Simulation summary

At the r²SCAN on r²SCAN+rVV10 geometries level, a surface Mo atom (bonded to O and 10 Mo, and to S of the adsorbate; 1.1 Å below the adsorbate-free surface's top heavy atom) beside intact adsorbed MeSH on Mo(110)-(2×1) with 0.5 ML of O in threefold hollow sites (coverage 0.89 per nm²) (remark: at best metastable, as a reacted form is lower) shows a ground-state partial charge on Mo from Bader analysis of 0.46 e and a q$_{Bader}$(Mo) with the core hole (hole charge included) of 0.02 e.